Calculated properties

Hf_Sn^0 in SnZrHf (space group No. 62) (pure-element reservoirs, 24-atom supercell) was studied in DFT (PBEsol), where its energy of formation equals 1.80 eV.

ZnGeSe (space group P3m1) was studied in DFT (r2SCAN), where its volume equals 19.5 Å^3/atom.

A (100) film of BaMnN3 (about 8 Å thick (on the ordered crystal's own axes), with Tc for the outermost Mn) was studied in HISS, where its calculated VBM–CBM gap equals 0.00 eV.

Within HISS, P_O (2-fold site) in InSeO3F (space group No. 11) (sublattice concentration 1/12) is found to have a calculated largest spacing between adjacent energy levels near the Fermi level of 2.474 eV, a calculated HOMO-LUMO energy gap ΔEHL of 2.474 eV, a net magnetic moment of the simulation cell (spin only) of 1 μ_B and a largest atomic spin magnetic moment of 0.467 μ_B.

The (010) surface of Sc2Ni2Si (space group C2/c) (5.0 Å film) was studied in vdW-DF3-opt2, where its N(E) within ~0.2 eV of EF equals 0.843 states/eV per atom.

Within hybrid DFT (HSE06), the Heusler AlPd2Ti(110) surface (film thickness 10.9 Å) (remark: doubtful: it includes the strain energy of another functional's geometry) is found to have a surface formation energy of 1.57 J m-2.

V_Se^0 (next to 2 Sb and 1 Sc) in a sheet of ScSbSe2Te (simulation box of 30 atoms) was studied in DFT (r2SCAN) (remark: doubtful), where its ionization potential equals 4.46 eV.

Within DFT (PBEsol), a neutral Ge vacancy (site 7 of 9) in SnGe9Si6 (space group R3m) (48-atom cell, from the pure elements) (remark: doubtful) is found to have an energy of formation of 2.23 eV.